crystal	space group	case	method	surface formation energy [J m⁻²]
scandium selenide Sc<sub>6</sub>Se<sub>5</sub>	C2/m	(131) surface	r2SCAN meta-GGA	0.46
LaNiAsH	P4/nmm	(201) surface, no spin	r2SCAN meta-GGA	1.07
Cu2HgSnTe2Se2 (0 0 1)	No. 5	-	r2SCAN+rVV10	0.47
NiAs-type IrSb	-	(21-30) surface	r2SCAN meta-GGA	1.10
Sc-Ni-Ir compound Sc<sub>3</sub>Ni<sub>2</sub>Ir	P-3m1	(01-11) surface	r2SCAN+rVV10	1.89
nickel oxide Ni<sub>5</sub>O<sub>6</sub>	C2/m	(131) surface	r2SCAN+U+rVV10	1.34
La-Ir-Zn-Ga compound La<sub>8</sub>Ir<sub>24</sub>ZnGa<sub>15</sub>	Cmm2	(110) surface	r2SCAN meta-GGA	1.62
α-SnSe	Pnma	(011) surface	r2SCAN+rVV10	0.38